| crystal | space group | system | functional | remark | result |
|---|---|---|---|---|---|
| monoclinic Sn₃S₄Se₂ | C2/m, #12 | - | PET-MAD-S 1.6+D3(BJ) (machine-learned potential) | - | GH 20.06 GPa; VRH-averaged elastic modulus E 51.03 GPa; Voigt-Reuss-Hill Poisson ratio ν_VRH 0.272 |
| trigonal BaSbAsO₆(112̄0) surface | P312, #149 | film 10.3 angstroms in thickness | BEEF-vdW | - | ionisation energy 7.22 eV |
| tetragonal Al₂Rh₃Mo | P4/mmm, #123 | - | PET-OMat-S (machine-learned potential) | - | volume 13.9 Å3/atom |
| GeSc2Te4 | I-4m2 | (100) surface, 11.6 Å film | DFT-r2SCAN | - | surface energy γ 0.23 J m-2 |
| trigonal Cr₅Ba₅O₁₄ | P3̄m1, #164 | As substituting for O (2-fold site), 1 in every 14 substituted | PBEsol+DMFT | not the ground state | largest lasting magnetic moment of any d shell in the paramagnetic regime 2.879 Bohr magnetons; largest instantaneous d-electron local moment 3.034 Bohr magnetons |
| hexagonal Bi₂GaZr₃Hf₃(101̄0) surface | P6̄2m, #189 | film 19.7 angstroms in thickness | r2SCAN-L | doubtful: it includes the strain energy of another functional's geometry | surface energy γ 1.37 J m-2 |
| BiInO3 | Pnma | Tl substituting for In, 25% Tl | HISS | - | theoretical widest gap in the density of states around EF 3.663 eV; theoretical HOMO-LUMO energy gap ΔEHL 3.663 eV |
| tetragonal ordered Hf₀.₅Zr₀.₅GeAs | P4mm, #99 | neutral Xe interstitial, periodic cell with 24 atoms | DFT-r2SCAN | - | largest displacement magnitude among host-lattice atoms 3.353 Å |
| tetragonal Au₄Ti(100) surface | I4/m, #87 | film 12.9 angstroms in thickness | DFT-HSE06 | - | theoretical band gap 0.00 eV |
| tetragonal Al₃FeMn₂(101) surface | P4/mmm, #123 | film 10.8 angstroms in thickness | DFT-PBEsol | - | mean NN distance 2.475 Å; distance between the top and bottom atomic planes of the slab 9.869 Å; minimum interatomic distance 2.396 Å |
| cubic AlSc₃O | Pm3̄m, #221 | Ge substituting for Al, 1 in every 8 substituted | PET-MAD-S 1.6 (machine-learned potential) | - | ΔE_sub -0.37 eV |
| TiRh8 | - | (110) film, about 11 Å thick ({100} on the underlying cubic axes), with Pd for the outermost Rh | vdW-DF2 | - | work function φ 4.91 eV |
| tetragonal Ni₃PtSi₂ | P4mm, #99 | neutral Si vacancy (next to 8 Ni and 1 Pt), 24-atom host supercell, chemical potentials taken from the elemental phases | MACE-MPA-0 (machine-learned potential) | - | defect formation energy 2.95 eV |
| Hf₃Se₂ | - | 2D sheet | HSEsol | - | theoretical HOMO-LUMO energy gap ΔEHL 0.000 eV |
| rhombohedral Ni₂CoIrSc₄(112̄0) surface | R3̄m, #166 | film 6.6 angstroms in thickness | DFT-r2SCAN | - | surface energy γ 1.70 J m-2 |
| orthorhombic RuB₂ | Pmmn, #59 | W substituting for Ru, 1 in every 8 substituted | r2SCAN+D3(BJ) | - | ΔE_sub -0.19 eV |